| crystal | symmetry | system | method | remark | result | measured |
|---|---|---|---|---|---|---|
| Ba4TeI4(001) surface | C2/m, #12 | slab thickness = 10.3 Å | BEEF-vdW | - | work function 2.76 eV | - |
| Fe2IrZn | Cmmm, #65 | neutral Ir antisite on the Zn site (IrZn), simulation box of 32 atoms | r2SCAN | doubtful: it relaxed to a cell whose proportions differ from the given one's by over 8% | density of states within about 0.4 eV of the Fermi energy 0.574 states/eV per atom; spin polarization near the Fermi level -27.26 %; total magnetic moment per cell 52.52 μB; largest local magnetic moment (spin contribution) 3.096 μB | - |
| Ir3Si | I4/mcm, #140 | Pb substitutional on Si (PbSi), 1 out of 8 | TM | - | density of states within about 0.4 eV of the Fermi energy 0.601 states/eV per atom | - |
| BaPt3(11-20) surface | R-3m, #166 | slab thickness = 4.5 Å | HSEsol+SOC | doubtful | theoretical smallest direct gap 0.436 eV | - |
| S | P32, #145 | Li on a lattice site (LiS) (site 2 of 2), 1 out of 27 | r2SCAN+D3(BJ) | - | theoretical largest energy gap near the Fermi level 1.038 eV; theoretical electronic gap between occupied and empty levels 0.373 eV | undoped S (orthorhombic, Fddd): band gap 2.6 eV |
| alpha-Li2O(110) surface | - | slab thickness = 4.9 Å | HSE06 | - | surface formation energy 1.04 J/m² | - |
| stannite Cu2CdSnSe4 | - | - | HSE06 | doubtful | theoretical largest energy gap near the Fermi level 0.622 eV | band gap 0.96 eV (tetragonal) |
| NiRhF6 | P312, #149 | neutral H interstitial (H_i), simulation box of 24 atoms | LDA+U | - | total magnetic moment per cell 7.986 μB; largest local magnetic moment (spin contribution) 1.744 μB | - |
| ZrPdSb(001) surface | Pnma, #62 | slab thickness = 15.8 Å | mBEEF | - | density of states within about 0.2 eV of the Fermi energy 0.540 states/eV per atom | - |
| MnFeCo2Ni4 | P4mm, #99 | - | PBEsol | - | density of states within about 0.4 eV of the Fermi energy 1.134 states/eV per atom; spin polarization near the Fermi level -1.19 %; largest local magnetic moment (spin contribution) 2.814 μB | - |
| InGa2N2As | P3m1, #156 | neutral N antisite on the As site (NAs) (site 1 of 2), relative to the pure elements, supercell of 48 atoms | r2SCAN+D4 | doubtful: it includes the strain energy of another functional's geometry | formation enthalpy -0.61 eV | - |
| Pt2Te3 | R-3m, #166 | Pd substitutional on Pt (PdPt) (next to 6 Te), 1 out of 16 | PBEsol | - | density of states within about 0.4 eV of the Fermi energy 0.334 states/eV per atom | - |
| CaMgF4 | P4/mmm | - | r2SCAN | - | CBM effective mass 0.55 m_e | - |
| In2Te(100) surface | Cmcm, #63 | slab thickness = 4.3 Å | HSE06 | doubtful: it includes the strain energy of another functional's geometry | surface formation energy 0.28 J/m² | - |
| Si | P21/m | (010) surface, 11.5 Å film, hydrogen-capped | r2SCAN | - | IP 4.97 eV | - |
| Na2CdCl4 | Cmmm | - | PET-OMAD-S (machine-learned potential) | - | modulus of rigidity (Hill average) 11.03 GPa; modulus of elasticity (Hill average) 27.40 GPa; ν_VRH 0.242; speed of sound (longitudinal, polycrystalline) 3.373 km/s; polycrystalline shear wave velocity 1.968 km/s; Debye temperature from elastic constants 222.2 K | - |